| Compound | Space group | Functional | Proportion of κ_lat due to interband phonon tunnelling at 300 K (r2SCAN with vdW interactions) [%] | Ratio of κL in the most conductive direction to that in the least conductive at 300 K (Boltzmann transport, r²SCAN) | Smallest eigenvalue of the κL tensor at 300 K (r2SCAN-BTE) [W m-1 K-1] | r2SCAN+vdW average phonon linewidth-to-frequency ratio at 300 K [%] | Average lattice thermal conductivity at 300 K from the Boltzmann transport equation with r2SCAN [W m-1 K-1] |
|---|---|---|---|---|---|---|---|
| VRb2CsTe4 | Cmc21 | Boltzmann equation in r²SCAN+rVV10 | 32 | 1.30 | 0.30 | 5.1 | 0.33 |